Calculated properties

D023 MnPd3 (AFM stacking of FM (001) layers) was studied in PBE, where its length of lattice vector a equals 3.916 Å, its unit-cell parameter c equals 15.73 Å, its calculated density equals 10.30 g/cm^3 and its mean distance to the closest neighbouring atom equals 2.769 Å. Experiment gives MnPd3 (long-period Cu3Au-type superlattice, I4/mmm) a = 3.87 Å (powder, neutron diffraction). Within PBEsol, Co2NiSi6 (P-3m1) is found to have a length of lattice vector a of 3.773 Å, a unit-cell parameter c of 9.191 Å, a calculated density of 5.056 g/cm^3 and a mean distance to the closest neighbouring atom of 2.283 Å. Within PBE, Nb10Cr3Si (P6_3/mmc, #194) is found to have a V/N of 17.2 Å3/atom. Hf6C5N (P-3m1, #164) was studied in LAK, where its electronic density of states near the Fermi level (within about 0.4 eV) equals 0.124 states/eV per atom. HfTa2C3 (P-3m1, #164) was studied in SevenNet-0 (machine-learned potential), where its bulk modulus K equals 293 GPa. Within r2SCAN, cubic lithium sulphide is found to have a theoretical Eg of 3.88 eV. Within SevenNet-0 (machine-learned potential), Zr2CIn MAX phase (P6_3/mmc, #194) is found to have a VRH shear modulus G of 40.99 GPa, a Young's modulus E in the Hill approximation of 110.3 GPa, a C11 of 172.2 GPa, a C12 of 88.25 GPa, a C13 of 95.11 GPa and a C33 of 175.1 GPa. Within PBE, Ca2NiWO6 (Fm-3m, #225) (remark: doubtful) is found to have an orientationally averaged effective hole mass (harmonic average) of 0.689 mₑ.